Simulation summary

With r²SCAN on HSE06 geometries, we obtain for antisite N on the B sublattice (N_B) in cubic BN (charge -1, spin 1/2, about Cs symmetry, nucleus: N with 3 B at 1.48 to 1.51 Å, with the most spin) a ¹⁴N nuclear quadrupole coupling constant of -0.54 MHz and a site spin magnetisation (Voronoi-cell integration) of 0.393 electrons. With r²SCAN on HSE06 geometries, we obtain for a Li–O defect pair (Li_Al–O_N) in wurtzite AlN (charge +1, spin 1, about Cs symmetry, nucleus: N with 3 Al at 1.86 Å and 1 Li at 1.98 Å, 3.28 Å from the atom with the most spin) a ¹⁴N nuclear quadrupole coupling constant of 0.96 MHz and a site spin magnetisation (Voronoi-cell integration) of 0.180 electrons.